- GdRh3C (Pm-3m): r2SCAN DOS at EF 0.11 per eV per atom
- TiRhIn (P-62m): r2SCAN interband part of Im ε(ω) at a photon energy of 0.5 eV 30, interband part of Im ε(ω) at a photon energy of 0.75 eV 37, interband part of Im ε(ω) at a photon energy of 1 eV 37, interband part of Im ε(ω) at a photon energy of 1.25 eV 32, interband part of Im ε(ω) at a photon energy of 1.5 eV 35, interband part of Im ε(ω) at a photon energy of 2 eV 29
- ClF (P21/c): r2SCAN+rVV10 dNN(Cl–F) 1.66 angstrom
- C12H8I4N2O2Ru (P-1), 99Ru Mössbauer spectrum: r2SCAN+rVV10 isomer shift at Ru nuclei with respect to a metallic Ru absorber -0.19 mm/s, e²qQ for Ru 1.05 mm/s, Vzz(Ru) 13.6 ×10²¹ V/m², (Vxx − Vyy)/Vzz at the Ru site 0.03